| Compound | System | Functional | Remark | Defect level (+1/0) above E_V of a-La2O3 [eV] |
|---|---|---|---|---|
| interstitial hydrogen near the interface between amorphous La2O3 and the underlying amorphous SiO2 | 2.4 Å into the amorphous SiO2 from interface 1, bonded to 1 O at charge +1, bonded to 1 Si at charge -1 | HISS | one site in one model; a metastable level in HSE06; the same calculation in HSE06 missed its lab check | 4.15 |